First-principles data

[r2SCAN] ordered Hf1.5Zr0.25Ti0.25Rh in I4mm: volume = 18.3 Å³ per atom
[revTPSS] SnB2TiSe6 in R-3: volume = 23.4 Å³ per atom
[r2SCAN] Au5Ge in P-1: volume = 17.7 Å³ per atom
[PBEsol] RuPdZn2 in P4/mmm: volume = 13.4 Å³ per atom
[HSE06] PbH4O2BrCl in Cm: volume = 20.3 Å³ per atom
[AM05] ZrRuAl in Cmcm: volume = 16.8 Å³ per atom
[PBEsol] ordered W0.5Mo0.5Si0.5Ge1.5 in Cm: volume = 14.5 Å³ per atom
[PBEsol] ScPd2Zn3 in P4mm: volume = 15.1 Å³ per atom